First-principles data

Q: What does DD-PBE0 on HSE06 geometries give for Cr replacing Ga (CrGa) in monoclinic gallium oxide (charge +2, spin 1/2, on the Ga site with 4 O at a mean 1.84 Å, about Cs symmetry, nucleus: Ga with 6 O at 1.90 to 2.14 Å, 3.33 Å from the atom with the most spin)?
A: The ⁶⁹Ga quadrupole coupling constant is -11.3 MHz and the ∫(ρ↑ − ρ↓) dV over the atom's Voronoi cell is 0.002 electrons.

Task: estimate the DD-PBE0 on HSE06 geometries result for the B–vacancy complex (BGa–VGa) in α-gallium nitride (charge -2, spin 1/2, about C1 symmetry, nucleus: Ga with 4 N at 1.94 to 2.00 Å, 3.25 Å from the atom with the most spin).
Answer: ⁶⁹Ga quadrupole coupling constant -6.80 MHz and ∫(ρ↑ − ρ↓) dV over the atom's Voronoi cell -0.002 electrons

Task: estimate the r2SCAN on HSE06 geometries result for interstitial F in InGaZnO4 in P2/m (Ga and Zn ordered in rows, charge 0, spin 1/2, about Cs symmetry, nucleus: Ga with 5 O at 1.94 to 2.11 Å and 1 F at 2.03 Å, 4.26 Å from the atom with the most spin).
Answer: ⁶⁹Ga quadrupole coupling constant 6.03 MHz and ∫(ρ↑ − ρ↓) dV over the atom's Voronoi cell 0.000 electrons